First-principles data

Calculations on SrVNO$_2$ (Ima2) with HSE06 (remark: without LO-TO splitting) yield a highest Γ-point phonon frequency of 1014 cm-1.